NiPt2Si2 in #156
functional: DFT-PBEsol
density of states within about 0.2 eV of the Fermi level: 0.679 states/eV per atom

InV3N in #221
functional: DFT (r2SCAN)
density of states within about 0.2 eV of the Fermi level: 1.393 states/eV per atom

W4C3 in #166
functional: r2SCAN+SOC
density of states within about 0.2 eV of the Fermi level: 0.463 states/eV per atom

Ni4Pt4Fe in #139, under uniaxial strain of -0.8% in the [100] direction
functional: vdW-DF2
density of states within about 0.2 eV of the Fermi level: 0.967 states/eV per atom
spin polarisation near the Fermi level: -21.43 %
largest spin moment on one atom: 2.859 μB

C11b AlCr2, under uniaxial strain of +1% in the [001] direction
functional: TM
density of states within about 0.2 eV of the Fermi level: 0.829 states/eV per atom
mean Fermi velocity: 2.844 10⁵ m/s
energy relative to the unstrained cell: 0.884 meV/atom
uniaxial stress, positive in tension: 2.380 GPa

CaCu4In in F-43m, +3% biaxial strain in the (110) plane
functional: DFT (r2SCAN)
density of states within about 0.2 eV of the Fermi level: 0.446 states/eV per atom
energy relative to the unstrained cell: 13.08 meV/atom
mean in-plane stress, positive in tension: 4.419 GPa

Cu6Ni in #12
functional: vdW-DF3-opt2
density of states within about 0.2 eV of the Fermi level: 0.427 states/eV per atom

GaPdBr6 in #2
functional: DFT-PBEsol
density of states within about 0.2 eV of the Fermi level: 0.596 states/eV per atom